Calculated properties

With DFT-r2SCAN, we obtain for cubic InPt6Mn (Fm-3m, no. 225) an E_f of -0.45 eV/atom. With DFT-PBE, we obtain for orthorhombic PtUSi (Pnma, no. 62) an E_f of -0.71 eV/atom. Calculations on Ca3BiS3I3 (R-3m) with r2SCAN+rVV10 yield an E_f of -1.65 eV/atom. Calculations on cubic ZnTlF3 (Pm-3m, no. 221) with DFT-HSE06 yield an E_f of -2.21 eV/atom. With DFT-r2SCAN, we obtain for orthorhombic Be2MgS4 (Pnnm, no. 58) an E_f of -1.13 eV/atom. Calculations on tetragonal UMgSr2O6 (I4/m, no. 87) with DFT-r2SCAN yield an E_f of -3.30 eV/atom. With DFT-r2SCAN, we obtain for triclinic W2Ca2SrBa3O12 (P1, no. 1) an E_f of -3.06 eV/atom. With DFT-r2SCAN, we obtain for hexagonal PtCa2Ge3 (P6/mmm, no. 191) an E_f of -0.82 eV/atom. With r2SCAN+D4, we obtain for triclinic N3S20AsCl4 (P1, no. 1) an E_f of -0.05 eV/atom. With DFT-PBE, we obtain for rhombohedral MnRbCl4 (R-3, no. 148) an E_f of -1.38 eV/atom. With DFT-r2SCAN, we obtain for monoclinic VNa2TeO6 (P2_1/c, no. 14) an E_f of -1.86 eV/atom. With r2SCAN+rVV10, we obtain for orthorhombic ZrLaTlS6 (Pmmm, no. 47) an E_f of -1.37 eV/atom. Calculations on tetragonal CoCuLuSrO5 (P4mm, no. 99) with DFT-r2SCAN yield an E_f of -2.27 eV/atom. Calculations on orthorhombic AlMgRbF6 (Imma, no. 74) with DFT-r2SCAN yield an E_f of -3.73 eV/atom. With DFT-r2SCAN, we obtain for monoclinic Fe2CuKS4 (Pc, no. 7) an E_f of -0.69 eV/atom. With DFT-PBE, we obtain for MnBe2 (Fd-3m) an E_f of -0.23 eV/atom. Calculations on monoclinic MnNaF4 (P2/c, no. 13) with r2SCAN+U+rVV10 yield an E_f of -2.90 eV/atom. With r2SCAN+U, we obtain for triclinic Mn4SrO8 (P-1, no. 2) an E_f of -2.02 eV/atom. With DFT-r2SCAN, we obtain for tetragonal HfUN2 (I4_1/amd, no. 141) an E_f of -1.66 eV/atom. Calculations on orthorhombic Ni2Sr2O5 (Amm2, no. 38) with r2SCAN+U yield an E_f of -1.85 eV/atom. Calculations on orthorhombic Ga4Y3 (Cmcm, no. 63) with DFT-PBE yield an E_f of -0.62 eV/atom. Calculations on hexagonal Zn2Th (P6/mmm, no. 191) with DFT-r2SCAN yield an E_f of -0.30 eV/atom. Calculations on hexagonal Ir3Na5O12 (P-6, no. 174) with DFT-r2SCAN yield an E_f of -1.16 eV/atom. Calculations on hexagonal AuYO2 (P6_3/mmc, no. 194) with DFT-HSE06 yield an E_f of -2.33 eV/atom. Calculations on hexagonal ScLaGe3 (P6_3/mmc, no. 194) with DFT-r2SCAN yield an E_f of -0.79 eV/atom. Calculations on TlInS2 (P-6m2) with r2SCAN+rVV10 yield an E_f of -0.56 eV/atom. With DFT-r2SCAN, we obtain for NaFeSiF7 (C2/m) an E_f of -2.98 eV/atom. Calculations on monoclinic Mn2CuB3O12 (C2, no. 5) with DFT-PBE yield an E_f of -1.60 eV/atom. With HSEsol, we obtain for cubic HfFr2Cl6 (Fm-3m, no. 225) an E_f of -2.18 eV/atom. Calculations on tetragonal Fe2Mn5S8 (P-4, no. 81) with r2SCAN+rVV10 yield an E_f of -0.89 eV/atom. Calculations on ReMn3H2 (P-3m1) (no spin) with DFT-PBE yield an E_f of 0.00 eV/atom. Calculations on TiPd2 (P6422) with DFT-PBE yield an E_f of -0.60 eV/atom.